Task: estimate the DFT (r2SCAN) result for Rb3TbCl6 (space group R3, No. 146).
Answer: ε_inf 2.34, wavenumber of the lowest optical phonon at the Γ point 44 1/cm, highest zone-centre vibrational frequency including the LO shift 267 1/cm and mean polar phonon frequency 79 1/cm

Q: What does DFT (r2SCAN) give for SnBi2Po2Te2 (space group R-3m)?
A: The ε_inf is 42.08.

Q: What does DFT (r2SCAN) give for LiPbLaCl6 (space group P3, No. 143)?
A: The ε_inf is 4.03.

Q: What does hybrid DFT (HSE06) give for NaTlS (space group P4/nmm)?
A: The ε_inf is 6.38, the wavenumber of the lowest optical phonon at the Γ point is 43 1/cm, the highest zone-centre vibrational frequency including the LO shift is 270 1/cm and the mean polar phonon frequency is 64 1/cm.

Q: What does DFT (r2SCAN) give for AgBiI4 (space group Imma, No. 74)?
A: The ε_inf is 5.98.

Q: What does DFT (r2SCAN) give for Ag4Hf3S8 (space group P4_332, No. 212)?
A: The ε_inf is 8.11, the lowest optic-mode frequency ω_opt,min is -21 1/cm and the highest zone-centre vibrational frequency including the LO shift is 357 1/cm.

Task: estimate the hybrid DFT (HSE06) result for WMo2Te2O15 (space group P1, No. 1).
Answer: ε_inf 5.22, largest principal value of Z*(Mo) 9.98 e and refractive index for light polarised along the slowest principal axis 2.31

Task: estimate the DFT (r2SCAN) result for SrCd2Sb2 (space group P-3m1, No. 164).
Answer: ε_inf 12.92

Q: What does DFT (r2SCAN) give for elpasolite Cs2LiYCl6?
A: The ε_inf is 2.87.

Q: What does DFT (r2SCAN) give for Li3NbO4 (space group P-43m, No. 215)?
A: The ε_inf is 3.01, the wavenumber of the lowest optical phonon at the Γ point is 245 1/cm and the highest zone-centre vibrational frequency including the LO shift is 837 1/cm.

Q: What does DFT (r2SCAN) give for KNaSiF6 (space group F-43m)?
A: The ε_inf is 1.79, the lowest optic-mode frequency ω_opt,min is 71 1/cm, the highest zone-centre vibrational frequency including the LO shift is 810 1/cm and the polar coupling factor 1/ε(∞) − 1/ε(0) is 0.320.

Q: What does DFT (r2SCAN) give for Zr2N2Se (space group P6_3/mmc, No. 194)?
A: The ε_inf is 9.34, the wavenumber of the lowest optical phonon at the Γ point is 72 1/cm and the highest zone-centre vibrational frequency including the LO shift is 658 1/cm.